When SrTiPt (space group No. 129) is calculated with LDA, the DOS within ~0.2 eV of E$_F$ is 0.997 states/eV per atom.
We ran PBEsol on Bi$_2$Te$_2$O$_7$ (space group No. 12) (remark: doubtful) and found that its hole effective mass (harmonic mean over directions) is 1.937 m0.
We ran r²SCAN+D3(BJ)-ATM on KSrRhH$_6$ (space group No. 216) (+1% (110) biaxial strain) and found that its lowest zone-center optical phonon frequency (negative if imaginary) is 119.8 cm^-1, its mean electronic dielectric constant ε$_∞$ is 3.402 and its directionally averaged long-wavelength refractive index is 1.845.
We ran SevenNet-l3i5 (machine-learned potential) on Mn$_6$Bi$_3$Se$_2$S (space group No. 12) (remark: not the ground state) and found that its formation energy per atom is -0.01 eV per atom.
We ran PBEsol on ordered Sn$_{0.4}$Ge$_{0.6}$ (space group No. 160) and found that its volume is 27.5 Å3/atom.
We ran vdW-DF3-opt1 on K$_4$Au$_4$Se$_2$TeS (space group No. 44) (remark: doubtful: it relaxed to a cell whose proportions differ from the given one's by over 8%) and found that its volume is 28.8 Å3/atom.
We ran r2SCAN on LiZrPtGa (space group F-43m) (+1.5% biaxial strain in the (001) plane) and found that its total energy per atom referenced to zero strain is 3.650 meV per atom and its avg. in-plane stress (+ = tension) is 2.594 GPa.
We ran evGW@r²SCAN on NaBaLaBr$_6$ (space group No. 143) and found that its calculated lowest direct bandgap is 7.082 eV.
We ran PBEsol on BeCdGeS3O (space group P1) and found that its static k value is 10.0.
When Ca$_2$AgCd (space group No. 225) is calculated with PBEsol, the formation energy per atom is -0.30 eV per atom.
When BaMgCdSb2 (space group F222) is calculated with PBEsol, the DOS within ~0.4 eV of E$_F$ is 0.101 states/eV per atom, the highest zone-center phonon frequency of the computed cell is 233.3 cm^-1 and the BaMg$_2$Sb$_2$–BaCd$_2$Sb$_2$ mixing energy (I4/mmm endmembers as reference) is -14.37 meV per atom.
We ran r2SCAN on GdSiO (space group No. 12) (uniaxial [11-20] strain of +2%, laterally clamped) and found that its magnetization M is 0.00 μB per atom.